Calculated properties

crystal, space group, theory, remark, formation energy [eV per atom]
BaSr2SnO, P4/mmm, MACE-MPA-0+D3(BJ) (machine-learned potential), -, -1.60
LaAg2Al2 intermetallic, "I4/mmm, #139", MS-PBEl, doubtful: it includes the strain energy of another functional's geometry, -0.43